Simulation summary

With mBEEF, we obtain for Nb2VAu2 (001) [I4/mmm] (d_slab = 7.6 Å) (remark: doubtful) an electronic density of states near the Fermi level (within about 0.2 eV) of 1.046 states/eV per atom. With PET-OMat-S (machine-learned potential), we obtain for a substitutional Bi impurity at the Mg site (Bi_Mg) (site 1 of 3) in Mg3CdZn2S6 [Cm] (substituted fraction x = 1/9) a substitution energy of 3.61 eV. With HSE06, we obtain for the (10-11) surface of YNi6Ge6 [P6/mmm] (7.7 Å film) an electronic density of states near the Fermi level (within about 0.2 eV) of 0.379 states/eV per atom. Calculations on ThOI2 [R3m] with rVV10 (remark: without LO-TO splitting) yield a top zone-centre optical mode of 322 1/cm.